First-principles data

We ran r²SCAN on Ba3Al3N5 (C2/c) and found that its crystallographic density Dx is 5.04 g/cm3, its signed distance to the hull of all other phases (positive above) is 17 meV per atom and its energy of cohesion is 4.91 eV/atom. When orthorhombic perovskite NdGaO3 (gap: HSE06, wavelength: 589, thickness: 500) is calculated with r²SCAN (remark: 4f levels left out), the calculated Kane energy at the minimum direct band gap is 2.80 eV.